Simulation summary

Crystal; System; Theory; Hirshfeld charge on the less positive Si at the reaction site in the product [e]; Hirshfeld charge on the more positive Si at the reaction site in the product [e]
insertion reaction SiH₃N(CH₃)₂ + SiCl₂ → CH₃N(CH₃)SiH₂SiHCl₂ in the gas phase; -; ωB97X-D3(BJ); 0.24; 0.27
gas-phase reaction SiCl(CH3)3 + Si(O)(OSiH3)2 → Si(CH3)3(OSiCl(OSiH3)2); "second reactant: a molecular model of a silanone, which is an Si=O; surface modeled: silica"; ωB97X-D3(BJ); 0.46; 0.56
gas-phase reaction Si(OCH3)3(CH2CH2CH3) + cyclo[OSiH2OSiH2OSiH2OSiH2] → Si(OCH3)2(CH2CH2CH3)(OSiH2OSiH2OSiH2OSiH2OCH3); "second reactant: a molecular model of a siloxane ring of four Si; surface modeled: silica"; ωB97X-D3(BJ); 0.44; 0.53
insertion reaction SiCl(CH₃)₃ + SiH₂ → CH₃Si(CH₃)₂SiH₂Cl in the gas phase; -; ωB97X-D3(BJ); 0.22; 0.29